Relaxed structures from a DFT study of these cases:
- a C dangling bond (backed by three Si) with added OH near the interface of Al2O3 on 4H-SiC(0001)
- a C dangling bond (backed by three Si) near the interface of Al2O3 on 4H-SiC(0001)

They can include metastable forms and reference structures, such as a clean host or a free molecule. Learned potentials proposed many of the starting structures, and made any amorphous part.

A periodic cell (Al50C75H4O82Si75, charge -1, net moment 1 μB), relaxed in HSE06:
286
Lattice="11.0974 0 0 -0.4268 11.0892 0 0.2194 0.2714 24.2736" pbc="T T T"
C 8.13 0.774 0.145
C 4.203 4.426 0.103
C 10.301 3.102 0.235
C 7.268 3.71 0.214
C 6.449 6.64 0.181
C 0.419 8.208 0.174
C 5.566 9.596 0.237
C 11.066 0.117 0.308
C 5.097 1.494 0.297
C 3.422 7.535 0.304
C 8.639 8.892 0.281
C 2.167 2.318 0.377
C 1.27 5.25 0.405
C 9.427 5.97 0.436
C 2.587 10.395 0.525
Si 4.699 6.171 0.73
Si 6.443 0.239 0.811
Si 8.578 2.506 0.798
Si 5.537 3.269 0.816
Si 6.864 8.376 0.817
Si 0.413 1.849 0.907
Si 7.691 5.431 0.884
Si 1.69 7.023 0.872
Si 0.827 9.911 0.851
Si 8.949 10.666 0.909
Si 3.422 1.04 1.002
Si 2.602 4.043 1.005
Si 9.885 7.692 0.988
Si 3.919 9.187 0.999
Si 10.678 4.741 1.073
C 6.42 0.299 2.739
C 8.567 2.515 2.736
C 5.557 3.264 2.74
C 4.704 6.214 2.698
C 6.873 8.418 2.741
C 0.45 1.804 2.804
C 7.696 5.462 2.784
C 1.726 6.978 2.783
C 9.857 7.699 2.849
C 0.855 9.927 2.779
C 8.965 10.654 2.799
C 3.432 1.061 2.858
C 2.586 4.02 2.858
C 10.689 4.744 2.905
C 3.879 9.192 2.86
Si 1.714 0.555 3.431
Si 9.829 1.296 3.412
Si 6.854 2.028 3.366
Si 3.876 2.788 3.448
Si 8.964 4.231 3.437
Si 5.982 4.988 3.385
Si 3.019 5.758 3.417
Si 8.133 7.192 3.416
Si 5.161 7.926 3.392
Si 2.151 8.7 3.426
Si 10.256 9.435 3.435
Si 7.265 10.152 3.4
Si 4.306 10.913 3.444
Si 0.879 3.51 3.475
Si 0.037 6.48 3.471
C 1.729 0.554 5.322
C 9.837 1.302 5.313
C 6.851 2.032 5.284
C 3.875 2.781 5.334
C 8.979 4.246 5.329
C 5.993 4.994 5.294
C 3.02 5.745 5.318
C 0.035 6.476 5.348
C 8.134 7.206 5.314
C 5.154 7.936 5.301
C 2.157 8.692 5.322
C 10.267 9.437 5.323
C 7.272 10.159 5.302
C 4.298 10.912 5.329
C 0.887 3.512 5.351
Si 6.43 0.309 5.935
Si 3.44 1.052 5.943
Si 0.452 1.784 5.947
Si 8.548 2.525 5.94
Si 5.585 3.272 5.935
Si 7.701 5.484 5.938
Si 4.726 6.224 5.947
Si 9.841 7.71 5.943
Si 6.853 8.438 5.942
Si 3.875 9.178 5.937
Si 0.879 9.919 5.946
Si 8.98 10.664 5.933
Si 2.597 4.017 5.954
Si 10.695 4.746 5.954
Si 1.742 6.968 5.959
C 6.428 0.307 7.822
C 3.444 1.054 7.825
C 0.461 1.784 7.828
C 8.548 2.529 7.832
C 5.591 3.278 7.825
C 2.6 4.013 7.841
C 10.7 4.748 7.835
C 7.713 5.493 7.825
C 4.73 6.226 7.84
C 1.746 6.959 7.844
C 9.845 7.714 7.821
C 6.853 8.445 7.833
C 3.876 9.182 7.833
C 0.889 9.912 7.827
C 8.987 10.668 7.818
Si 5.158 1.552 8.446
Si 10.266 3.014 8.437
Si 10.705 11.141 8.446
Si 8.125 0.798 8.458
Si 2.172 2.287 8.46
Si 7.285 3.786 8.486
Si 4.311 4.499 8.476
Si 1.314 5.234 8.478
Si 9.42 5.995 8.459
Si 6.441 6.718 8.48
Si 3.452 7.461 8.477
Si 0.458 8.186 8.463
Si 8.562 8.943 8.459
Si 5.579 9.676 8.487
Si 2.594 10.417 8.461
C 5.158 1.562 10.313
C 10.262 3.004 10.308
C 9.441 6.013 10.33
C 8.565 8.954 10.336
C 10.718 11.13 10.327
C 8.112 0.795 10.354
C 2.18 2.292 10.364
C 7.295 3.807 10.409
C 4.314 4.493 10.379
C 1.316 5.218 10.383
C 6.451 6.718 10.366
C 3.448 7.462 10.373
C 0.473 8.175 10.352
C 5.575 9.677 10.404
C 2.595 10.427 10.355
Si 3.467 1.064 10.948
Si 0.456 1.778 10.9
Si 8.555 2.522 10.892
Si 8.997 10.671 10.938
Si 6.394 0.326 11.003
Si 5.592 3.261 11.011
Si 2.608 4.009 10.982
Si 10.675 4.737 10.95
Si 4.747 6.231 10.97
Si 1.744 6.936 10.983
Si 9.852 7.736 10.972
Si 6.869 8.439 11.019
Si 3.863 9.189 10.999
Si 0.899 9.893 10.958
Si 7.772 5.557 11.059
H 0.455 1.75 12.378
O 10.554 4.647 12.53
H 4.716 6.21 12.463
O 6.206 0.455 12.641
O 3.57 1.121 12.606
O 8.488 2.463 12.551
O 1.841 6.902 12.638
O 9.774 7.912 12.621
O 6.934 8.318 12.613
O 3.733 9.3 12.646
O 0.897 9.7 12.603
O 9.121 10.761 12.569
O 5.581 3.124 12.673
O 2.726 4.007 12.659
O 7.998 5.737 12.684
Al 6.956 2.319 13.644
Al 8.141 7.473 13.574
Al 4.282 10.971 13.605
Al 3.694 2.704 13.738
Al 9.334 4.122 13.675
Al 2.106 8.532 13.659
Al 10.255 9.445 13.715
Al 9.62 1.054 13.79
Al 2.584 5.427 13.941
O 10.311 2.653 14.22
O 10.576 11.158 14.426
O 7.985 1.032 14.578
O 7.715 3.757 14.554
O 8.782 8.905 14.629
O 2.789 10.234 14.637
O 4.843 1.662 14.705
O 2.096 1.846 14.689
O 2.962 7.094 14.694
O 3.833 4.271 14.811
O 0.571 8.79 14.793
O 1.219 4.647 14.909
Al 1.201 11.148 14.856
Al 0.728 2.904 15.049
O 9.696 5.296 15.041
O 5.294 10.325 15.088
O 7.587 6.878 15.242
Al 7.82 5.168 15.664
Al 6.71 11.186 15.767
Al 0.098 5.615 15.887
Al 3.967 9.599 16.062
Al 8.178 8.396 16.235
Al 4.726 1.439 16.455
Al 4.392 4.374 16.484
Al 2.963 7.191 16.456
O 6.19 4.394 16.62
O 1.082 6.902 16.608
Al 0.516 8.649 16.617
O 0.844 10.825 16.618
O 0.114 2.47 16.683
O 6.442 1.44 16.811
O 4.637 7.996 16.758
O 2.424 8.9 16.862
O 7.466 10.037 16.873
O 9.797 8.464 17.098
O 3.69 11.036 17.116
O 3.249 5.568 17.236
O 8.645 4.971 17.287
O 4.123 2.822 17.405
Al 7.025 3.02 17.468
O 0.138 4.87 17.523
Al 0.545 1.05 17.611
Al 10.003 3.587 17.65
O 8.646 2.449 17.779
O 7.282 7.524 17.798
Al 2.127 10.524 17.901
Al 1.724 5.31 18.246
Al 5.465 7.751 18.331
Al 8.542 6.393 18.363
O 10.413 0.234 18.529
O 2.13 1.167 18.486
O 0.68 9.001 18.557
Al 7.263 10.164 18.648
Al 10.032 8.878 18.894
O 2.124 3.735 19.022
O 5.672 9.495 18.978
Al 3.377 2.383 19.052
O 6.423 3.326 19.217
Al 9.346 1.409 19.29
O 10.446 2.879 19.268
O 7.634 0.713 19.378
O 5.554 6.181 19.44
O 9.804 7.136 19.364
O 3.793 7.812 19.472
O 2.703 10.006 19.477
O 4.881 1.091 19.649
O 1.576 6.482 19.57
Al 2.03 8.284 19.593
O 8.465 9.377 19.634
O 8.241 5.36 19.774
Al 4.356 10.383 19.786
Al 6.608 4.917 19.961
Al 6.444 1.79 20.084
Al 0.836 3.153 20.084
Al 4.44 6.807 20.724
Al 9.386 6.219 20.913
O 1.123 1.689 20.988
O 3.587 2.848 21.008
O 9.607 0.949 21.107
O 0.643 4.445 21.199
O 10.473 9.587 21.171
Al 1.446 6.12 21.375
O 1.759 8.258 21.448
Al 8.582 9.162 21.447
O 3.328 5.67 21.532
O 4.358 10.098 21.535
Al 11.268 0.267 21.55
O 8.198 7.367 21.621
O 7.246 2.209 21.715
O 6.5 5.008 21.765
O 10.85 6.796 21.805
O 5.595 7.715 21.762
Al 2.654 1.576 21.897
O 7.191 10.228 21.973
O 9.231 4.645 22.062
Al 2.794 9.514 22.238
O 1.854 10.978 22.179
Al 8.369 0.779 22.393
Al 7.686 3.866 22.53
Al 3.601 4.137 22.471
Al 6.818 6.7 22.493
Al -0.007 8.44 22.489
H 5.838 1.867 22.639
Al 5.61 9.403 22.564
Al 10.869 4.323 22.755
O 5.012 1.746 23.134
O 10.948 0.513 23.217
O 2.502 2.784 23.201
O 3.676 8.356 23.243
O 9.3 9.045 23.169
O 1.294 5.317 23.251
H 9.697 6.294 23.622

A periodic cell (Al50C75H4O82Si75, charge -1, net moment 1 μB), relaxed in HSE06:
286
Lattice="11.0974 0 0 -0.4268 11.0892 0 0.2194 0.2714 24.2736" pbc="T T T"
C 8.139 0.77 0.141
C 4.199 4.419 0.088
C 10.308 3.099 0.23
C 7.273 3.707 0.201
C 6.451 6.638 0.174
C 0.424 8.205 0.174
C 5.568 9.6 0.234
C 11.077 0.112 0.313
C 5.097 1.455 0.286
C 3.43 7.532 0.297
C 8.644 8.891 0.279
C 2.17 2.313 0.386
C 1.279 5.244 0.404
C 9.431 5.966 0.434
C 2.59 10.387 0.527
Si 4.703 6.163 0.723
Si 6.462 0.238 0.821
Si 8.582 2.504 0.79
Si 5.54 3.248 0.772
Si 6.869 8.374 0.812
Si 0.417 1.845 0.912
Si 7.694 5.424 0.877
Si 1.696 7.019 0.866
Si 0.831 9.905 0.857
Si 8.956 10.664 0.905
Si 3.423 1.033 1.008
Si 2.607 4.037 1.01
Si 9.888 7.688 0.986
Si 3.923 9.181 1
Si 10.684 4.737 1.069
C 6.425 0.29 2.741
C 8.569 2.51 2.731
C 5.555 3.245 2.713
C 4.706 6.205 2.691
C 6.875 8.412 2.736
C 0.452 1.799 2.806
C 7.698 5.454 2.777
C 1.73 6.973 2.779
C 9.86 7.694 2.847
C 0.858 9.92 2.783
C 8.969 10.649 2.796
C 3.429 1.051 2.863
C 2.59 4.014 2.86
C 10.693 4.739 2.901
C 3.882 9.185 2.86
Si 1.714 0.549 3.435
Si 9.83 1.291 3.411
Si 6.856 2.022 3.359
Si 3.879 2.779 3.444
Si 8.966 4.225 3.432
Si 5.982 4.974 3.37
Si 3.022 5.752 3.416
Si 8.134 7.184 3.412
Si 5.165 7.918 3.389
Si 2.154 8.694 3.427
Si 10.258 9.43 3.435
Si 7.27 10.145 3.4
Si 4.308 10.906 3.444
Si 0.882 3.504 3.475
Si 0.04 6.475 3.468
C 1.729 0.548 5.324
C 9.838 1.296 5.312
C 6.852 2.027 5.279
C 3.878 2.775 5.331
C 8.981 4.24 5.324
C 5.994 4.984 5.284
C 3.022 5.74 5.316
C 0.038 6.471 5.346
C 8.136 7.2 5.31
C 5.157 7.929 5.299
C 2.16 8.686 5.322
C 10.268 9.431 5.323
C 7.274 10.153 5.301
C 4.301 10.905 5.328
C 0.889 3.507 5.351
Si 6.433 0.303 5.933
Si 3.442 1.046 5.942
Si 0.453 1.779 5.947
Si 8.549 2.52 5.937
Si 5.588 3.266 5.933
Si 7.702 5.477 5.933
Si 4.729 6.216 5.943
Si 9.843 7.704 5.941
Si 6.855 8.431 5.94
Si 3.878 9.171 5.936
Si 0.881 9.913 5.947
Si 8.982 10.659 5.933
Si 2.6 4.011 5.952
Si 10.697 4.741 5.951
Si 1.744 6.962 5.958
C 6.43 0.302 7.82
C 3.446 1.048 7.824
C 0.462 1.779 7.827
C 8.549 2.524 7.829
C 5.593 3.273 7.823
C 2.603 4.008 7.839
C 10.702 4.743 7.832
C 7.715 5.487 7.82
C 4.733 6.22 7.838
C 1.748 6.954 7.842
C 9.847 7.709 7.819
C 6.855 8.44 7.832
C 3.877 9.176 7.832
C 0.891 9.907 7.827
C 8.989 10.663 7.818
Si 5.16 1.547 8.445
Si 10.268 3.01 8.435
Si 10.707 11.136 8.445
Si 8.126 0.793 8.458
Si 2.173 2.282 8.459
Si 7.288 3.781 8.483
Si 4.314 4.493 8.476
Si 1.317 5.229 8.476
Si 9.421 5.99 8.456
Si 6.444 6.712 8.478
Si 3.454 7.455 8.476
Si 0.46 8.18 8.463
Si 8.564 8.938 8.459
Si 5.58 9.67 8.487
Si 2.595 10.412 8.461
C 5.159 1.558 10.313
C 10.263 3 10.305
C 9.444 6.01 10.327
C 8.567 8.95 10.336
C 10.718 11.126 10.326
C 8.112 0.79 10.354
C 2.18 2.288 10.363
C 7.298 3.803 10.404
C 4.317 4.487 10.379
C 1.319 5.214 10.38
C 6.454 6.713 10.365
C 3.45 7.457 10.373
C 0.474 8.171 10.352
C 5.575 9.671 10.403
C 2.596 10.423 10.354
Si 3.467 1.061 10.948
Si 0.456 1.774 10.899
Si 8.557 2.518 10.889
Si 10.678 4.734 10.947
Si 8.997 10.668 10.937
Si 6.392 0.319 11.004
Si 5.597 3.255 11.012
Si 2.61 4.004 10.983
Si 4.749 6.226 10.97
Si 1.746 6.931 10.983
Si 9.854 7.733 10.973
Si 6.87 8.434 11.019
Si 3.863 9.184 11.001
Si 0.899 9.889 10.957
Si 7.776 5.552 11.057
H 0.453 1.748 12.377
O 8.495 2.46 12.547
O 10.563 4.649 12.527
H 4.718 6.206 12.462
O 6.198 0.442 12.64
O 3.562 1.122 12.605
O 1.842 6.899 12.639
O 9.775 7.911 12.622
O 6.937 8.309 12.612
O 3.725 9.295 12.648
O 0.895 9.699 12.602
O 9.121 10.761 12.57
O 5.6 3.122 12.671
O 2.721 4.004 12.661
O 8.008 5.729 12.683
Al 6.971 2.339 13.643
Al 8.144 7.472 13.578
Al 4.278 10.978 13.611
Al 9.336 4.144 13.672
Al 2.108 8.536 13.659
Al 10.253 9.451 13.714
Al 9.617 1.064 13.786
Al 3.661 2.694 13.753
Al 2.579 5.429 13.943
O 10.304 2.665 14.222
O 10.571 11.165 14.427
O 7.98 1.04 14.576
O 7.721 3.769 14.553
O 8.784 8.906 14.631
O 2.787 10.238 14.642
O 4.816 1.655 14.71
O 2.083 1.85 14.689
O 2.957 7.097 14.696
O 3.824 4.268 14.815
O 0.572 8.803 14.796
O 1.215 4.651 14.914
Al 1.193 11.146 14.862
O 9.696 5.317 15.034
Al 0.716 2.91 15.056
O 5.29 10.329 15.093
O 7.582 6.884 15.245
Al 7.818 5.175 15.671
Al 6.706 11.192 15.765
Al 0.093 5.624 15.889
Al 3.963 9.607 16.069
Al 8.177 8.405 16.239
Al 4.716 1.439 16.46
Al 4.39 4.376 16.486
Al 2.963 7.196 16.457
O 6.19 4.393 16.623
O 1.079 6.909 16.612
Al 0.516 8.658 16.62
O 0.843 10.833 16.624
O 0.105 2.475 16.69
O 6.432 1.44 16.809
O 4.636 8.004 16.759
O 2.423 8.905 16.87
O 7.464 10.048 16.875
O 9.799 8.476 17.105
O 3.685 11.039 17.13
O 3.249 5.574 17.236
O 8.653 4.993 17.286
O 4.12 2.825 17.411
Al 7.004 3.013 17.482
O 0.134 4.876 17.523
Al 0.539 1.055 17.618
Al 9.992 3.597 17.657
O 8.633 2.462 17.784
O 7.285 7.538 17.799
Al 2.12 10.527 17.918
Al 1.719 5.319 18.239
Al 5.469 7.763 18.328
Al 8.552 6.412 18.365
O 10.402 0.243 18.534
O 2.124 1.172 18.499
O 0.686 9.026 18.564
Al 7.258 10.183 18.651
Al 10.034 8.901 18.904
O 2.115 3.742 19.013
O 5.67 9.508 18.986
Al 3.373 2.394 19.06
O 6.407 3.335 19.222
Al 9.331 1.417 19.3
O 10.434 2.888 19.276
O 7.615 0.728 19.385
O 5.56 6.186 19.429
O 9.809 7.156 19.373
O 3.796 7.817 19.468
O 2.716 10.014 19.494
O 1.571 6.497 19.558
Al 2.037 8.293 19.59
O 8.46 9.39 19.636
O 4.877 1.116 19.68
O 8.248 5.373 19.771
Al 4.366 10.41 19.797
Al 6.616 4.924 19.957
Al 6.444 1.818 20.133
Al 0.831 3.158 20.08
Al 4.445 6.804 20.708
Al 9.389 6.228 20.917
O 1.101 1.693 20.992
O 3.547 2.873 21.015
O 9.599 0.924 21.109
O 0.651 4.454 21.194
O 10.478 9.586 21.164
Al 1.443 6.138 21.358
O 1.766 8.263 21.446
Al 8.581 9.176 21.446
Al 11.246 0.269 21.547
O 3.316 5.695 21.516
O 8.203 7.378 21.625
O 4.382 10.136 21.566
O 7.331 2.246 21.677
O 5.601 7.705 21.75
O 6.508 5.015 21.758
O 10.858 6.799 21.814
Al 2.627 1.592 21.899
O 7.182 10.226 21.977
O 9.237 4.662 22.065
Al 2.798 9.514 22.237
O 1.885 10.988 22.178
Al 8.334 0.804 22.379
Al 7.689 3.853 22.513
Al 3.534 4.173 22.466
Al 6.828 6.69 22.486
Al -0.01 8.448 22.492
Al 5.624 9.361 22.567
Al 10.874 4.328 22.75
H 5.136 0.673 22.869
O 5.02 1.6 23.116
O 10.99 0.513 23.22
O 2.504 2.783 23.214
O 1.329 5.297 23.246
O 3.696 8.36 23.237
O 9.308 9.055 23.167
H 9.7 6.291 23.62

A periodic cell (Al50C75H4O82Si75, charge -2), relaxed in HSE06:
286
Lattice="11.0974 0 0 -0.4268 11.0892 0 0.2194 0.2714 24.2736" pbc="T T T"
C 8.111 0.78 0.127
C 4.224 4.365 0.059
C 10.274 3.043 0.24
C 7.262 3.712 0.239
C 0.376 8.159 0.205
C 5.534 9.607 0.222
C 0.001 0.062 0.341
C 5.077 1.469 0.318
C 2.097 2.143 0.3
C 1.24 5.169 0.341
C 6.438 6.649 0.262
C 3.385 7.478 0.272
C 8.618 8.902 0.289
C 2.519 10.404 0.34
C 9.406 5.949 0.446
Si 4.678 6.12 0.718
Si 6.426 0.242 0.823
Si 8.552 2.5 0.804
Si 5.532 3.246 0.813
Si 2.572 3.89 0.814
Si 1.656 6.955 0.847
Si 6.836 8.38 0.826
Si 7.673 5.42 0.914
Si 3.864 9.163 0.924
Si 0.81 9.837 0.92
Si 8.933 10.665 0.863
Si 3.37 1.03 1.014
Si 0.417 1.807 0.952
Si 9.856 7.671 0.993
Si 10.659 4.701 1.054
C 6.412 0.279 2.744
C 8.546 2.497 2.745
C 5.542 3.239 2.74
C 4.682 6.183 2.687
C 6.854 8.417 2.743
C 0.417 1.773 2.834
C 2.563 3.966 2.754
C 7.681 5.446 2.805
C 1.701 6.933 2.765
C 3.841 9.171 2.799
C 0.851 9.888 2.807
C 8.969 10.652 2.771
C 3.42 1.017 2.862
C 10.67 4.715 2.891
C 9.828 7.682 2.855
Si 1.7 0.53 3.437
Si 9.808 1.283 3.421
Si 6.835 2.013 3.367
Si 3.85 2.763 3.415
Si 0.875 3.486 3.448
Si 8.949 4.211 3.438
Si 5.962 4.965 3.378
Si 2.993 5.697 3.365
Si 8.109 7.178 3.417
Si 5.131 7.908 3.358
Si 2.137 8.654 3.415
Si 10.24 9.416 3.431
Si 7.263 10.143 3.388
Si 4.29 10.882 3.425
Si 0.014 6.452 3.456
C 1.716 0.534 5.324
C 9.82 1.287 5.319
C 6.836 2.018 5.284
C 3.858 2.764 5.313
C 0.878 3.498 5.335
C 8.967 4.231 5.329
C 5.979 4.978 5.288
C 3.002 5.714 5.286
C 0.018 6.458 5.337
C 8.117 7.194 5.313
C 5.136 7.923 5.276
C 2.148 8.665 5.311
C 10.252 9.423 5.319
C 7.267 10.148 5.291
C 4.288 10.886 5.314
Si 6.419 0.293 5.921
Si 3.431 1.035 5.925
Si 0.44 1.772 5.936
Si 8.534 2.512 5.938
Si 5.568 3.258 5.922
Si 2.584 3.997 5.938
Si 10.685 4.73 5.943
Si 7.687 5.47 5.93
Si 4.706 6.207 5.922
Si 1.731 6.941 5.939
Si 9.827 7.694 5.933
Si 6.836 8.425 5.924
Si 3.862 9.158 5.924
Si 0.869 9.898 5.935
Si 8.969 10.65 5.93
C 6.42 0.297 7.807
C 3.439 1.044 7.81
C 0.453 1.777 7.819
C 8.54 2.522 7.829
C 5.583 3.271 7.815
C 2.591 4.003 7.829
C 10.692 4.739 7.828
C 7.704 5.486 7.818
C 4.717 6.218 7.822
C 1.737 6.945 7.829
C 9.837 7.704 7.812
C 6.842 8.437 7.817
C 3.865 9.17 7.819
C 0.883 9.899 7.817
C 8.979 10.657 7.811
Si 8.116 0.789 8.446
Si 5.152 1.545 8.431
Si 2.166 2.277 8.446
Si 10.26 3.008 8.432
Si 8.553 8.933 8.446
Si 2.588 10.409 8.447
Si 10.7 11.132 8.431
Si 7.28 3.781 8.478
Si 4.302 4.492 8.463
Si 1.306 5.225 8.469
Si 9.412 5.988 8.452
Si 6.429 6.711 8.465
Si 3.441 7.451 8.465
Si 0.451 8.173 8.453
Si 5.567 9.667 8.469
C 8.108 0.792 10.336
C 5.158 1.563 10.296
C 10.261 3.006 10.306
C 9.438 6.017 10.324
C 0.47 8.17 10.345
C 8.559 8.952 10.322
C 2.594 10.427 10.342
C 10.716 11.126 10.309
C 2.177 2.287 10.35
C 7.302 3.812 10.399
C 4.309 4.49 10.366
C 1.31 5.217 10.376
C 6.442 6.721 10.351
C 3.44 7.459 10.365
C 5.564 9.674 10.377
Si 3.47 1.066 10.936
Si 0.454 1.773 10.886
Si 8.555 2.518 10.887
Si 10.668 4.743 10.949
Si 0.899 9.891 10.942
Si 8.994 10.671 10.917
Si 6.39 0.318 10.98
Si 5.601 3.264 10.99
Si 2.601 4.004 10.972
Si 4.741 6.228 10.959
Si 1.74 6.933 10.985
Si 9.848 7.742 10.97
Si 6.857 8.446 10.998
Si 3.858 9.188 10.989
Si 7.767 5.571 11.058
H 0.45 1.744 12.365
O 8.512 2.43 12.54
O 10.553 4.696 12.534
H 4.712 6.209 12.45
O 9.136 10.775 12.544
O 6.205 0.419 12.608
O 3.582 1.136 12.59
O 5.625 3.151 12.64
O 2.691 4.003 12.646
O 1.845 6.902 12.646
O 9.772 7.949 12.619
O 6.916 8.364 12.593
O 3.727 9.303 12.638
O 0.902 9.703 12.583
O 7.984 5.806 12.672
Al 8.136 7.543 13.553
Al 4.304 10.991 13.59
Al 9.63 1.119 13.727
Al 6.968 2.368 13.653
Al 3.666 2.71 13.733
Al 9.409 4.182 13.748
Al 2.114 8.581 13.67
Al 10.248 9.518 13.702
Al 2.553 5.461 13.934
O 10.348 2.698 14.223
O 10.576 11.231 14.392
O 8.017 1.059 14.537
O 7.771 3.804 14.529
O 4.945 1.722 14.624
O 8.768 8.989 14.615
O 2.822 10.271 14.638
O 2.136 1.839 14.679
O 3.824 4.329 14.747
O 2.94 7.139 14.718
O 0.589 8.952 14.816
Al 1.171 11.116 14.91
O 1.226 4.651 14.957
Al 0.769 2.885 15.061
O 9.727 5.342 15.125
O 5.331 10.373 15.098
O 7.606 6.95 15.207
Al 7.779 5.241 15.636
Al 6.775 11.24 15.757
Al 0.132 5.612 15.988
Al 3.993 9.644 16.069
Al 8.194 8.459 16.233
Al 4.91 1.516 16.369
Al 4.418 4.46 16.4
O 6.189 4.517 16.476
Al 2.878 7.239 16.486
O 1.016 6.997 16.582
O 6.622 1.602 16.745
O 0.183 2.41 16.679
Al 0.466 8.743 16.675
O 0.769 10.854 16.686
O 4.584 8.024 16.862
O 2.412 8.984 16.852
O 7.413 10.083 16.918
O 3.758 11.149 17.049
O 9.766 8.589 17.095
O 4.135 2.868 17.2
O 3.228 5.597 17.248
O 8.508 4.904 17.3
Al 7.291 3.276 17.449
O 0.274 4.856 17.654
O 7.285 7.497 17.723
Al 0.482 1.073 17.839
Al 10.344 3.439 17.827
Al 2.185 10.612 17.805
O 8.847 2.541 18.028
Al 5.63 7.803 18.291
O 2.169 1.197 18.429
Al 1.873 5.247 18.444
Al 8.413 6.313 18.415
O 0.588 8.987 18.628
O 9.873 11.182 18.633
Al 7.141 10.338 18.694
Al 3.482 2.321 18.758
Al 9.903 8.987 18.915
O 6.52 3.513 18.991
O 5.565 9.535 18.97
O 10.979 2.48 19.235
O 2.414 3.693 19.21
O 9.699 7.135 19.316
Al 9.304 1.399 19.396
O 2.731 10.073 19.35
O 7.505 0.854 19.484
O 4.769 1.289 19.588
O 5.328 6.476 19.567
O 8.235 9.344 19.608
O 1.693 6.522 19.678
Al 1.819 8.483 19.831
Al 4.329 10.55 19.791
O 7.963 5.496 19.882
Al 6.259 4.946 20.106
Al 6.215 2.242 20.192
Al 1.323 2.856 20.421
O 3.425 8.257 20.605
O 5.123 3.663 20.867
Al 9.345 6.281 20.909
O 1.302 1.173 21.081
O 0.528 4.276 21.128
Al 4.411 6.985 21.091
O 10.193 9.6 21.055
O 9.578 1.095 21.22
Al 1.451 5.856 21.414
Al 8.47 9.223 21.416
O 1.358 9.054 21.537
Al 10.623 11.263 21.502
O 3.329 5.669 21.635
O 4.467 10.391 21.555
O 7.363 2.448 21.671
O 10.956 6.857 21.696
O 8.301 7.471 21.74
O 2.729 2.904 21.809
O 6.524 5.31 21.945
O 5.738 7.949 21.884
O 7.212 10.396 21.963
O 9.208 4.754 22.069
Al 2.981 9.398 22.087
Al 4.015 4.077 22.219
Al 8.192 0.991 22.361
Al 7.623 4.025 22.541
Al -0.065 8.496 22.489
Al 5.718 9.623 22.534
Al 6.906 6.878 22.611
Al 2.127 1.487 22.741
Al 10.781 4.24 22.725
H 4.771 0.94 22.828
O 5.159 1.773 23.135
O 2.616 10.936 23.144
O 0.455 0.529 23.194
O 1.134 5.265 23.21
O 3.53 8.113 23.154
O 9.312 9.236 23.177
H 9.674 6.271 23.632
